Computed values

wurtzite Ga0.75Sc0.25N doped with 16.7% La on the cation sites, zero stress, one Ga28Sc12La8N48 special quasirandom structure (SQS)
functional: r²SCAN
remark: not checked against measurements
unit-cell edge length a: 3.419 Å
c: 5.337 Å

P21/m AuAl(010) with 15.0 O atoms per nm², deposited at random and annealed, mean of 2 samples, 160 Å² surface cell, cell with β = 92°
functional: r²SCAN
average interfacial Al-O bond length (added atoms to substrate): 1.78 Å
average interfacial Au-O bond length (added atoms to substrate): 2.24 Å

a Si dangling bond (backed by two Ge and one O) with Sb in place of the Si near the interface of HfO2/SiO2 on Si0.75Ge0.25(001) strained to Si, 0.4 Å into the Si0.75Ge0.25 from interface 4, the lower (001) face of Si0.75Ge0.25 against SiO2
functional: HSE06
remark: one site in one model; shallow levels aren't counted
stable charge from the valence band maximum to the conduction band minimum of Si0.75Ge0.25: 0.00 e

gas-phase oxidative-addition pathway from Co(CO)2(NO) + CH3CH2I to Co(C2H5)I(CO)2(NO)
functional: ωB97X-D3(BJ)
remark: spin-contaminated
molar activation entropy from infinitely separated reactants along the singlet reaction path at 1 bar and 298 K: -172.8 J/(mol K)
change in zero-point energy on going from the free reactants to the singlet transition state: -1.7 kJ mol⁻¹

reaction Co(acac)3(g) + 2 SiHCl3(g) + 13/2 H2(g) → CoSi2(s) + 2 CH2CO(g) + 5 C2H4(g) + CO(g) + 6 HCl(g) + 3 H2O(g), acac: acetylacetonate
functional: ωB97M-V with measured sublimation enthalpies and rev-vdW-DF2's formation energy of the solid
remark: this method missed its lab check
enthalpy of reaction at 298 K: 7.99 eV

reaction Ir(acac)(CO)2* → Ir(CO)2* + acac* on Ir(111) precovered with 1.2 acac per nm², 1.61 nm² cell, acac: acetylacetonate
functional: harmonic transition-state theory on optB88-vdW//rev-vdW-DF2
remark: the same calculation in rev-vdW-DF2 missed its lab check on clean surfaces' barriers; the saddle has no imaginary mode on a rigid slab; DFT didn't follow the whole path; may be too fast, as any rise to the separated fragments isn't counted
log10 of the forward rate coefficient in s⁻¹ at 200 °C: 0.9
log10 of the forward rate coefficient in s⁻¹ at 300 °C: 2.8
log10 of the forward rate coefficient in s⁻¹ at 400 °C: 4.2
common logarithm of the reaction probability per surface collision from the gas phase at 300 °C, layer blocking not included: 0.0

cubic diamond (carbon), W_{C} defect, charge-state-specific ground-state geometry
functional: HSE06
minimum principal component of the elastic dipole tensor, charge state +1, Fermi level at the valence band maximum (positive for expansion): 39.8 eV
intermediate principal value of the force dipole tensor (elastic dipole, positive for dilation of the crystal) in the +1 charge state, EF at the valence band top: 39.8 eV
highest principal component of the elastic dipole tensor, P_max (charge state +1, Fermi level at the valence band maximum, positive for expansion of the host): 51.5 eV

one Ti atom on free-standing monolayer 1H-MoS2 with a 21.8° tilt boundary of pentagons and heptagons, with S-S bonds, where it lands
functional: r2SCAN+rVV10
electrons lost by Ti according to Bader charge analysis: 1.52 e
atomic moment of titanium by Hirshfeld analysis: 0.13 μ_B
net spin magnetization: 2 μ_B
nearest-neighbor Ti–S distance: 2.39 Å
nearest-neighbor Ti–Mo distance: 2.66 Å

gas-phase dissociative electron attachment e⁻ + SiHMe(OEt)2 → SiMe(OEt)2 + H⁻
functional: CCSD(T)//ωB97X-D3(BJ)
remark: not checked against measurements
Eth (thermochemical, 0 K): 3.35 eV

indium gallium zinc oxide in P2/m, #10, Ta_{Ga} defect, ordered rows of gallium and zinc, defect charge +2
functional: r²SCAN
average net Bader charge of 4 zinc atoms at a distance of 3.4 Å from the defect centre: 1.34 e
Bader atomic charge at a single In site (distance to defect centre: 3.7 Å): 1.95 e

H interstitial in an amorphous Ga-Zn mixed oxide (Ga:Zn = 1:1 by moles of metal)
functional: r²SCAN
remark: a learned potential made the glass; not checked against measurements; the RPA puts such levels lower in energy
site-to-site standard deviation of the charge transition level ε(+1/-1) with the -1 state restricted to the hydride: 0.17 eV

Al5Mo in R-3c, randomly placed Al vacancies, 6.2 per 100 lattice sites, or 8% of the Al sites
functional: PBEsol
remark: many defects may have changed form on relaxing
DOS at EF: 0.35 states/(eV atom)

gaseous SiCl2BrI, name: bromodichloroiodosilane
functional: ωB97M-V//ωB97X-D3(BJ)
Si 3s character of the added electron's orbital in the geometry-optimised anion: 28 %
I 5p character of the added electron's orbital in the geometry-optimised anion: 27 %
Br 4p character of the added electron's orbital in the geometry-optimised anion: 17 %
Si 3p character of the added electron's orbital in the geometry-optimised anion: 15 %
Cl 3p character of the added electron's orbital in the geometry-optimised anion: 8 %
root-mean-square (RMS) radius of the orbital occupied by the extra electron in the geometry-optimized anion: 2.5 Å

alpha-molybdenum(IV) telluride, Sb_{Mo} defect
functional: HSE06
remark: this method missed its lab check
(+/0) defect level above the top of the valence band: 0.24 eV
(+/0) defect level below the bottom of the conduction band: 0.97 eV
(0/-) defect level above the top of the valence band: 0.52 eV
(0/-) defect level below the bottom of the conduction band: 0.69 eV

reaction Ru(C6H6)* → Ru* + C6H6* on Ru/Si-terminated CsCl-type RuSi(110)
functional: rev-vdW-DF2
remark: this method puts whole depositions too far uphill
reaction energy with each species adsorbed separately: 1.65 eV

β-phase Ga2O3(010) surface after hydroxylation, with areal densities of 5.8 nm⁻² for terminal OH and 5.8 nm⁻² for bridging OH, reaction O-H* + MoO2Cl2 → O-MoO2Cl* + HCl (first ligand exchange), 1.37 nm² supercell
functional: r2SCAN+rVV10
Bader charge on the reacting O atom in the transition state: -1.19 e
Bader charge on the reacting H atom in the transition state: 0.55 e
Bader charge on the reacting Mo atom in the transition state: 2.60 e
Bader charge on the reacting Cl atom in the transition state: -0.66 e

aluminium antimonide, N_{Sb} defect
functional: DD-RSH-CAM
r_min(N–Al), charge state q = 0: 2.05 Å
magnitude of the N displacement from its lattice site for defect charge 0: 0.00 Å
r_min(N–Al), charge state q = -1: 2.03 Å
magnitude of the N displacement from its lattice site for defect charge -1: 0.02 Å
r_min(N–Al), charge state q = -2: 1.99 Å
magnitude of the N displacement from its lattice site for defect charge -2: 0.06 Å

the (20-25) twin boundary in WC-type WC
functional: RPBE
remark: not checked against measurements; a lower structure may exist
grain boundary energy per unit area: 2.672 J m-2

antipolar orthorhombic (Pbca) HfO2 with In on 6.25% of the cation sites and Nb on 6.25% of the cation sites, stress-free, one quasi-random Hf28In2Nb2O64 cell
functional: r2SCAN+rVV10
remark: not checked against measurements
calculated Eg (counting any defect levels): 3.62 eV

otherwise H-passivated 4H-SiC(000-1) surface with bilayer-high steps, reaction CH3* + H* → CH4(g) (recombinative desorption) at two neighbouring atoms of a step's edge (Si-CH3 and Si-H), 2.62 nm² supercell
functional: rev-vdW-DF2//r2SCAN+rVV10
remark: r2SCAN+rVV10 missed its lab check on barriers; a spin crossing wasn't calculated; a state with two lone dangling bonds may have a lower, spin-polarized form
barrier height: 3.27 eV

Mo growth on the Mo(110) surface by thermal ALD with Mo(acac)3/O2/NH3 cycles, doses: 10 Pa for 2 s then 100 Pa for 10 s then 100 Pa for 10 s, with 5 s purges, acac: acetylacetonate
functional: a mean-field microkinetic model on rev-vdW-DF2 (worse than guessing on published processes)
remark: this model missed its lab check; the precursor already loosens a ligand as it lands; the model has no sink for the precursor's carbon, so any that stays limits growth; saturation is unsure, as dense layers rebuild the surface; no growth of Mo, with solid MoO2 favoured; that may be false, as this functional puts deposition too far uphill
net growth per cycle of molybdenum at a deposition temperature of 100 °C: 0.00 atoms/nm²
net growth per cycle of molybdenum at a deposition temperature of 200 °C: 0.00 atoms/nm²
net growth per cycle of molybdenum at a deposition temperature of 300 °C: 0.00 atoms/nm²

bixbyite In2O3 in Ia-3, N on O's site next to interstitial H, charge 0, atom: N with 1 H at 1.03 Å, 4 In at 2.16 to 2.49 Å and 1 O at 2.79 Å, part of the defect
functional: r²SCAN
ground-state q_Bader(N): -1.52 e

wz-CoO(0001) with 5.7 bridging OH nm⁻², as a model of the native oxide on cobalt, reaction OH* + aniline → NHPh* + H2O, 1.40 nm² supercell, gas pressure 10 Pa
functional: transition-state theory on rev-vdW-DF2//r2SCAN+rVV10
remark: this method missed its lab check on sticking probabilities; includes a rearrangement of the surface; this method nearly closes the oxide's gap
Arrhenius activation energy of the surface reaction starting from the adsorbed state at 250 °C: 0.61 eV
log10(k/s⁻¹) from the adsorbed state at 250 °C: 6.8

amorphous InGaZnO_x (In/Ga/Zn molar ratio 1/1/2), Zn atom (bonded to 4 O; 3.47 Å from the defect) at an O vacancy (charge 0; the missing O was bonded to 1 In and 2 Zn; nearest metals In at 1.8 Å, Zn at 1.8 Å, Zn at 2.2 Å, Zn at 2.8 Å and In at 3.4 Å)
functional: r²SCAN
remark: not checked against measurements; a learned potential made the glass; with the core hole its sign may differ
initial-state Zn 1s core-level binding energy shift relative to the Zn average in the defect-free film: 0.01 eV
initial-state contribution to the Zn 1s binding energy shift, referenced to the same atom with no defect present: 0.05 eV